Cu$_2$Ga$_2$Se$_3$S (No. 5), F on the Se site, Wyckoff position 2a (0, 0.74, 0) by HSE06 => (+/−) level relative to the valence band maximum 1.14 eV, (+/−) level's depth below the conduction band minimum 0.40 eV
lithium hexafluoroarsenate (No. 148), Ge on the As site by r²SCAN with HSE06 band edges (remark: further charges may be stable) => (0/−) level relative to the valence band maximum 3.94 eV, (0/−) level's depth below the conduction band minimum 4.43 eV
wurtzite GaN (P63mc), As on N's site next to C on Ga's site by HSE06 (remark: As_N–C_Ga(+1) can rearrange into a lower defect; As_N–C_Ga can rearrange into a lower defect) => association energy (E$_F$ at midgap, energy released on pairing) 1.70 eV, association energy (E$_F$ at the CBM, energy released on pairing) 1.70 eV, association energy (neutral pair from neutral constituents, energy released on pairing) 1.70 eV
Nd3Au3Bi4 (I-43d), (110) surface, ending in 2 Bi over NdAu, from the bulk band edges by HSE06 (remark: 4f levels left out) => ionization potential (IP) 4.88 eV
HfZrO4 (Pc), Al on Hf's site next to Ta on Hf's site, an ordered alloy by HSE06 (remark: some electrons of Al_Hf–Ta_Hf(-4) may be the host's own; Al_Hf–Ta_Hf(-4) may not be converged) => metastable (3−/4−) level relative to the valence band maximum 5.18 eV, metastable (3−/4−) level's depth below the conduction band minimum 0.40 eV
ordered GeTe$_{0.8}$S$_{0.2}$ (No. 44) by r²SCAN+rVV10 => E_above_hull 73 meV atom⁻¹, crystal binding energy relative to isolated atoms 3.38 eV atom⁻¹, mass density 5.82 g cm⁻³, E$_{form}$ (SOC) -0.036 eV atom⁻¹
c-zirconium(IV) nitride (No. 220), native Zr interstitial by r²SCAN with HSE06 band edges (remark: further charges may be stable) => (4+/2+) level relative to the valence band maximum 0.97 eV, (4+/2+) level's depth below the conduction band minimum 0.59 eV, (2+/+) level relative to the valence band maximum 1.55 eV, (2+/+) level's depth below the conduction band minimum 0.01 eV
hexagonal barium aluminate (No. 173), neutral Ba vacancy defect, Wyckoff 6c, x = 0.01, y = 0.5, z = 0.01, barium-rich by r²SCAN => energy of formation 10.43 eV
strontium yttrium niobate (No. 14), (001)-oriented surface, terminated by 2 O over YNb, from the bulk band edges by r²SCAN => ionization potential (IP) 5.90 eV
ZrRh (Pnma), dilute Fe solute by r²SCAN (remark: it replaces Rh) => heat of solution ΔH$_{sol}$ at the solubility limit 0.71 eV, change in volume on solute incorporation -2.1 Å³ per solute atom, magnetic moment of the solute atom 2.0 Bohr magnetons
monoclinic SiAs (C2/m), Ge on As's site, site 4i at 0.33 0 0.33 by r²SCAN+rVV10 with HSE06 band edges => luminescence band width at 300 K for capture of an electron by the defect with charge 0 0.30 eV
CuGePS (No. 160), Dy on the Cu site by r²SCAN with HSE06 band edges (remark: further charges may be stable; 4f levels left out) => (2+/+) level relative to the valence band maximum 0.54 eV, (2+/+) level's depth below the conduction band minimum 0.10 eV, (+/0) level relative to the valence band maximum 0.62 eV, (+/0) level's depth below the conduction band minimum 0.03 eV
Au$_2$Al (No. 62), (013)-oriented surface, terminated by AuAl over Au by r²SCAN => electron work function 4.87 eV
BiInTeS$_2$ (No. 11), S-on-Te antisite by DD-RSH-CAM (remark: further charges may be stable) => (2+/0) level relative to the valence band maximum 0.50 eV, (2+/0) level's depth below the conduction band minimum 1.13 eV
C16H12N2O5Pb (C2/c), (010) surface, ending in 2 O over 2 H by r²SCAN+rVV10 => surface energy σ 0.21 J/m2
wurtzite BeO (P63mc), F on O's site next to a vacancy of O by HSE06 (remark: F_O–v_O(-2) has rearranged away from the named sites) => association energy ((F$_{O}$–Vac$_{O}$)$^{2-}$ from F$_{O}^{-}$ + Vac$_{O}^{-}$, energy released on pairing) 1.46 eV